GGA-PBE gives MnCo$_{4}$Ni$_{3}$ in P$\bar{4}$m2 (-1% uniaxial strain along [001]) a density of states within about 0.2 eV of the Fermi level of 1.013 states/eV per atom, a spin polarisation near the Fermi level of -49.29 %, a largest spin moment on one atom of 3.010 μB, an energy relative to the unstrained cell of 0.594 meV/atom and a uniaxial stress, positive in tension of -1.469 GPa.

r²SCAN+rVV10 predicts that Na$_{2}$CoSnO$_{4}$ in C2/m (+1% biaxial strain in the (001) plane) has an electron effective mass of 0.47 electron masses.